Computed values

According to DFT (r2SCAN), FrCdICl2 (space group P4/mmm) has an energy of formation of -1.56 eV per atom.
Experiment gives Ti3In (P63/mmc) a = 5.92 Å (D0_19 (Ni3Sn type), 298 K, X-ray diffraction). According to DFT (r2SCAN), Ni3Sn-type Ti3In has a lattice constant a of 5.900 Å, a lattice constant c of 4.771 Å, a density of 5.967 g/cm³ and a mean distance to the nearest neighbour of 2.928 Å.
At the DFT (r2SCAN) level, Hf3GaN2 (hafnium gallium nitride) (space group Immm) (remark: without LO-TO splitting) shows a top optical phonon of 506 cm⁻¹.
At the HSE12 level, K4Be4AsP3 (space group Imm2) shows a bulk modulus of 48 GPa.